- tetragonal Al4MgLi3 [P-4m2, no. 115], Zn_Li defect (14-fold site), 1 out of 12: PBEsol lattice parameter a 4.218 Å, lattice parameter c 7.533 Å, relative change in mean atomic volume 0.463 %
- monoclinic Ni8PtCo4 (110) surface [C2/m, no. 12], 9.6-Å-thick slab: PBEsol electronic density of states near the Fermi level (within about 0.2 eV) 1.361 states/eV per atom, spin polarization near the Fermi level -76.14 %, maximum local spin moment 1.967 Bohr magnetons
- triclinic Mo2Hf2C3 [P-1, no. 2], neutral V_C defect (next to 4 Hf and 2 Mo), 35-atom simulation cell, with respect to the elemental phases: rev-vdW-DF2 (remark: doubtful: it includes the strain energy of another functional's geometry) formation energy 1.80 eV
- tetragonal Al8Au (110) surface [I4/mmm, no. 139], 12.0-Å-thick slab: LDA (remark: doubtful: it includes the strain energy of another functional's geometry) surface energy 1.11 J m⁻²